Simulation summary

PBEsol run on Al2In2N3P (Pm, No. 6), substitutional C impurity at the N site (CN) (site 1 of 3), 1 in 12 finished: energy of substitution = 2.00 eV
r2SCAN run on orthorhombic perovskite InLaO3, substitutional Y impurity at the La site (YLa), 1 in 8 finished: energy of substitution = 0.04 eV